Calculations on Ge5MoSiW2 (space group No. 5) with GGA-PBEsol (remark: doubtful: it includes the strain energy of another functional's geometry) yield a formation energy referenced to the C222 phases of W2MoSi6 and W2MoGe6 of 15.64 meV per atom.